DFT results

r²SCAN+rVV10 gives MgCdTeS [No. 156] a net magnetization of 0.00 μ_B/atom.

DFT (PBEsol) gives CaTi2N3 [No. 164] a net magnetization of 0.00 μ_B/atom.

r2SCAN meta-GGA predicts that HfTi3C4 [Cmmm] has a net magnetization of 0.00 μ_B/atom.

r2SCAN meta-GGA predicts that Tm3Ru2Ge3 [No. 63] (remark: 4f moments left out) has a net magnetization of 0.00 μ_B/atom.

r²SCAN+rVV10 gives Ho2MgSn2 [No. 127] (remark: 4f moments left out) a net magnetization of 0.00 μ_B/atom.

r2SCAN meta-GGA predicts that Ca3YPt4 [No. 139] has a net magnetization of 0.00 μ_B/atom.

HSE06 hybrid DFT predicts that Hg2CdS3 [Cc] has a net magnetization of 0.00 μ_B/atom.

HSE06 hybrid DFT predicts that GaBr2 [No. 52] has a net magnetization of 0.00 μ_B/atom.

HSE06 hybrid DFT predicts that Sc2SnTe4 [Pnma] has a net magnetization of 0.00 μ_B/atom.

r2SCAN meta-GGA gives Mn2Fe3In3 [No. 71] a net magnetization of 0.00 μ_B/atom.

r²SCAN+rVV10 predicts that Ni5Cu2Sb [I4/mmm] has a net magnetization of 0.00 μ_B/atom.

r²SCAN+rVV10 predicts that Cs4MgF6 [No. 167] has a net magnetization of 0.00 μ_B/atom.